| crystal | system | theory | remark | on-site force constant of Rh (softest direction) [eV/Å²] | on-site force constant of Rh (intermediate direction) [eV/Å²] | on-site force constant of Rh (stiffest direction) [eV/Å²] |
|---|---|---|---|---|---|---|
| 4H-silicon carbide | rhodium substitutional on carbon (RhC), 4H polytype, quasi-cubic (k) C site, charge -1, Rh relaxed off the site | HSE06 | from a small supercell, whose images affect the defect strongly | 19.6 | 20.2 | 28.5 |